Simulation summary

formula & symmetry & method & remark & harmonic average of the effective mass of holes over crystal directions [mₑ] \\
\hline
CsRbAuCl & F-43m & DFT-r2SCAN & - & 1.801 \\
monoclinic GaScGe2O7 & C2 & r2SCAN+D3(BJ) & doubtful & 1.513 \\
orthorhombic ordered InP0.8As0.2 & Imm2 & DFT-r2SCAN & - & 0.151 \\
monoclinic Bi2InTe3SeCl & Cm & DFT-PBEsol & doubtful & 0.323 \\